DFT results

RhAsTe in P213, (001) surface, 12.3 Å film / GGA-PBEsol / mean nearest-neighbour (NN) spacing 2.477 Å / film thickness measured between the outermost atomic centers 10.79 Å / shortest interatomic distance 2.380 Å
tetragonal SrPt2GaGe (100) surface in P4/nmm, no. 129, t_film = 4.3 Å / r²SCAN / mean nearest-neighbour (NN) spacing 2.578 Å / film thickness measured between the outermost atomic centers 2.955 Å / shortest interatomic distance 2.455 Å
tetragonal Co4Pt5Cu (101) surface in P4/mmm, no. 123, t_film = 10.6 Å / r²SCAN / mean nearest-neighbour (NN) spacing 2.527 Å / film thickness measured between the outermost atomic centers 9.828 Å / shortest interatomic distance 2.357 Å
hexagonal MgCuAs (10-10) surface in P63mc, no. 186, t_film = 17.7 Å / r²SCAN / mean nearest-neighbour (NN) spacing 2.505 Å / film thickness measured between the outermost atomic centers 16.73 Å / shortest interatomic distance 2.327 Å